formula, symmetry, system, functional, E_f [eV per atom]
V2MnN3, #38, -, DFT (PBEsol), -1.0
TiInN2, #143, -, r2SCAN meta-GGA, -1.0
HfZn2GeO6, #12, -, HSE06 hybrid DFT, -2.2
CrGe2, P4/mmm, -, r2SCAN meta-GGA, 0.1
YTi3O6, Ia-3, -, r2SCAN+U, -3.3
RhAg2SiSe5, #11, -, HSE06+D3, -0.4
AgCu2Ir, #147, -, r2SCAN meta-GGA, 0.1
PdRu2O4, P-1, -, r2SCAN+U, -0.7
Ir3Sc3B, #13, spin-unpolarized, r2SCAN meta-GGA, -0.9
InCoV4CaSi, #51, -, r2SCAN meta-GGA, -0.4
MnVNbH, #12, -, DFT (PBEsol), -0.2
InCu6P3, #160, -, r2SCAN+rVV10, 0.0
SnInNb2, #10, -, r2SCAN meta-GGA, -0.1
AlCoCu4Li2Cs4F24, #10, -, r2SCAN+U, -2.5
MnSrSi2O6, #87, -, r2SCAN+U, -2.9
W2CuO6, #2, -, r2SCAN meta-GGA, -2.0
Sc2Ag3Ge3, Pm, -, r2SCAN meta-GGA, -0.4
Ga2AuMn4Hf2C3, #63, -, r2SCAN meta-GGA, -0.4
ordered NiHf0.5Zr0.5S3, #166, -, r2SCAN+rVV10, -1.1
BeIr5Sc2B2, #127, -, r2SCAN meta-GGA, -0.9
Pr2PtGeRu2O12, P312, -, r2SCAN+rVV10, -1.9
ZnSeBr4, #82, -, r2SCAN meta-GGA, -0.5
GeBO3, #5, -, r2SCAN meta-GGA, -2.0
Sn7Fe3, #229, -, r2SCAN meta-GGA, 0.2
In2CuGeO6, #33, -, r2SCAN meta-GGA, -1.5
AgZr2Si, #2, -, r2SCAN meta-GGA, -0.6
Nb3P4, C2/m, -, r2SCAN+rVV10, -1.0
Ru2Pr3O8, #123, -, r2SCAN meta-GGA, -2.5
MnTaSi2, #71, -, r2SCAN meta-GGA, -0.5
Cu3Te2, #11, spin-unpolarized, r2SCAN+rVV10, -0.1
Nb5CrO4, #123, -, r2SCAN meta-GGA, -1.6
ordered Hg0.5Zn0.5O, #166, -, r2SCAN meta-GGA, -1.0